Computed values

Crystal; Space group; Case; Functional; Remark; Result
Ta2NbWRu2; Cmmm; neutral Nb-on-Ru antisite (Nb(Ru)), 24-atom cell, chemical potentials of the pure elements; HSE06 hybrid DFT; doubtful: it includes the strain energy of another functional's geometry; defect formation energy 0.1 eV
La2ScIr4Ga3; C222; Ir-site Ru (Ru(Ir)) (site 3 of 3), 1 of 12 replaced; r2SCAN+SOC; -; density of states within about 0.4 eV of the Fermi energy 0.521 states/eV per atom
Cs2Tl3Cl5; C2/m; (010) surface, 9.1 Å film; HSE06 hybrid DFT; -; IP 5.7 eV
Cu4BiP10; R3m; neutral vacant P site (Va(P)) (site 2 of 4), 30-atom cell, chemical potentials of the pure elements; SevenNet-l3i5 (machine-learned potential); -; defect formation energy 1.5 eV
CsGeO6I; P312; neutral Li interstitial, 27-atom cell; DFT-LDA; -; "total spin moment per cell 0.926 Bohr magnetons; largest local spin magnetic moment μ_spin 0.130 Bohr magnetons"
Sc4TiO4Se4; C2/m; (110) face, 10.1-Å-thick slab; DFT (PBEsol); -; conduction band minimum below the vacuum level 5.0 eV
YFeGe2; R-3m; (11-20) face, 8.0-Å-thick slab; v2-sregTM; not the ground state; "density of states within about 0.2 eV of the Fermi energy 0.683 states/eV per atom; spin polarisation in the vicinity of the Fermi level -35.02 %; largest local spin magnetic moment μ_spin 2.265 Bohr magnetons"
Zr6VSb2; P-62m; -; OFR2; -; cell volume per atom 21 Å^3/atom
CaPd7; Fm-3m; neutral vacant Ca site (Va(Ca)), supercell of 32 atoms; r2SCAN meta-GGA; -; "average outward relaxation of the first-neighbor shell around the defect -0.094 Å; greatest distance moved by any host atom 0.094 Å"
ordered InSe0.75S0.25; P3m1; neutral interstitial H (H(i)), 32-atom cell, chemical potentials of the pure elements; rev-vdW-DF2; -; defect formation energy 1.5 eV
KBa2BiO; P2/m; S substituting for O, 1 in 6; TM; doubtful: it includes the strain energy of another functional's geometry; energy of substitution 1.8 eV
NiAgAl3; R3m; (11-20) surface, 4.2 Å film; DFT (PBEsol); doubtful: this method may have relaxed the cell to another structure than the given one; surface formation energy 1.3 J/m2
ordered Hf0.125Zr0.875N; P-6m2; N-site C (C(N)) (site 2 of 4), dopant: C, 12.5%; AM05; -; density of states within about 0.4 eV of the Fermi energy 0.265 states/eV per atom
Na2CdSnCl6; R3; Cl-site I (I(Cl)) (site 1 of 2), 1 of 24 replaced; r2SCAN meta-GGA; -; energy of substitution 1.0 eV
NbRhAu; I4mm; neutral vacant Nb site (Va(Nb)), supercell of 27 atoms; r2SCAN meta-GGA; -; density of states within about 0.4 eV of the Fermi energy 0.475 states/eV per atom
RbYIn2Cl6; R3; neutral vacant Cl site (Va(Cl)) (site 1 of 2), supercell of 30 atoms; DFT (PBEsol); -; greatest distance moved by any host atom 1.580 Å